We ran r2SCAN meta-GGA on the AsGaIn≡As• defect near the interface of Al<sub>2</sub>O<sub>3</sub> on As-ended In<sub>0.5</sub>Ga<sub>0.5</sub>As(001) (1.4 Å into the In0.5Ga0.5As from interface 2, the lower As-terminated (001) face of In0.5Ga0.5As against Al2O3, total charge +1, reaction: As-H + H on an anion → bare As + H2) (remark: one path at one site in one model; the bonds that change differ from those named; not checked against measurements) and found that its forward barrier height is 0.87 eV.